First-principles data

## rhombohedral Ti14C13Bi (#160)
PBEsol results
net moment: 0.0 μB/atom

## triclinic BiW2S4Cl2F (#1)
r²SCAN results
net moment: 0.0 μB/atom

## A15 Nb3Ir
revTPSS results
net moment: 0.0 μB/atom

## half-Heusler TiIrAs (F-43m)
HSE06 results
net moment: 0.0 μB/atom